Formula	Space group	System	Theory	Longest distance from In to its first shell of neighbours [Å]	Strain normal to the (100) plane [%]
In$_{8}$P$_{3}$As$_{2}$Sb$_{3}$	Pm, No. 6	+3% biaxial strain in the (100) plane	PBEsol	2.864	-1.951